First-principles data

At the r2SCAN+rVV10 level, Mn5Mo in C2/m (remark: doubtful) shows a heat of formation of 0.17 eV atom⁻¹. When unstrained SrTiO3 (perovskite) is measured, the band gap is 3.2 eV (indirect, approximate). At the HISS level, SrTiO3 in R-3 (+1.5% biaxial strain in the (10-10) plane) shows a theoretical E_gap of 6.09 eV. At the DFT-PBEsol level, KRb2TeF in P4/mmm shows a static εr of 10.8. According to rev-vdW-DF2, WGeSi in Cmmm has a cell volume per atom of 14.6 A^3/atom. At the r2SCAN+D3(BJ) level, BaScAgS2Se in Cmcm (remark: doubtful: it includes the strain energy of another functional's geometry) shows a heat of formation of -1.76 eV atom⁻¹. At the SevenNet-0 (machine-learned potential) level, Fe4Ir in I4/m shows a bulk modulus B of 167 GPa. At the DFT-r2SCAN level, FeCu4In in F-43m (remark: not the ground state) shows a magnetic moment of 0.56 Bohr magnetons per atom. At the rVV10 level, LuBrI2 in P21/m shows a heat of formation of -1.77 eV atom⁻¹. At the vdW-DF level, Heusler MgNi2In shows a theoretical E_gap of 0.00 eV. According to DFT-PBEsol, MgTi2O4 in Fd-3m (+2% biaxial strain in the (110) plane) has a lowest optical phonon frequency at Γ (imaginary shown as negative) of 176.2 cm-1. According to DFT-r2SCAN, FeTaTeSe2 in Pm (remark: not the ground state; doubtful: it includes the strain energy of another functional's geometry) has a ΔE_mix vs. P21/m FeTaTe3 and P21/m FeTaSe3 of 1.913 meV per atom. At the PET-OMat-S (machine-learned potential) level, MgTaCo2 in P4/mmm shows a cell volume per atom of 14.4 A^3/atom. At the DFT-PBEsol level, AgAuSn8 in C222 ((100) plane strained biaxially by -1%) (remark: without LO-TO splitting) shows a highest optical phonon frequency at Γ of 152 cm-1. At the rVV10 level, ZrSe3 in P2_1/m ((001) plane strained biaxially by +3%) shows an energy relative to the unstrained structure of 14.81 meV per atom and an average of the two in-plane principal stresses (tension taken as positive) of 3.026 GPa. According to DFT-r2SCAN, LiYAl4 in P-3m1 has a resistivity ρ at 300 K of 31.9 uOhm cm. At the DFT-HSE06 level, AgGa3As2S2 in P-4m2 shows a theoretical E_gap of 1.18 eV.